Simulation summary

According to PBE+U, N_{O} (site 1 of 8) in HfTi3O8 [No. 8] (sublattice concentration 1/24) has a net spin moment of the cell of 1 μB and a largest spin moment on one atom of 0.708 μB.
At the BLYP+D3 level, Pb_{In} in a sheet of InGaSSe (sublattice concentration 1/9) (remark: doubtful: the moment doesn't fit the electron count, so bands are partly filled on this k-mesh) shows a net spin moment of the cell of 0.500 μB and a largest spin moment on one atom of 0.112 μB.
At the rev-vdW-DF2 level, a neutral Mo-on-Te antisite (site 3 of 4) in WMo3Te8 [Pmm2] (24-atom cell) shows a net spin moment of the cell of 0.003 μB and a largest spin moment on one atom of 0.001 μB.
According to r2SCAN, B_{Be} in BeTeO4 [No. 82] (sublattice concentration 1/5) (remark: doubtful) has a net spin moment of the cell of 0.259 μB and a largest spin moment on one atom of 0.010 μB.
At the HSEsol level, As_{Te} in CdHg3Te4 [No. 215] (12.5% As substitution) (remark: doubtful) shows a net spin moment of the cell of 0.250 μB and a largest spin moment on one atom of 0.045 μB.
At the LAK level, Cl_{S} (next to 3 Ge and 3 Sc) in Sc2Ge2S5 [No. 164] (sublattice concentration 1/20) (remark: doubtful: the moment doesn't fit the electron count, so bands are partly filled on this k-mesh) shows a net spin moment of the cell of 0.778 μB and a largest spin moment on one atom of 0.064 μB.
At the vdW-DF-cx level, As substituting for Se (next to 3 Nb) in VNbSe2S2 [P3m1] (1 in 8) (remark: doubtful) shows a net spin moment of the cell of 2.995 μB.
At the LDA level, neutral V_{P} in B2NP [No. 160] (28-atom simulation cell) shows a net spin moment of the cell of 1 μB and a largest spin moment on one atom of 0.319 μB.